At the r²SCAN level, monoclinic MoWP2As2 (Cm, monoclinic) (under biaxial strain of -1% in the (100) plane) shows a volume of 15.7 Å³ per atom.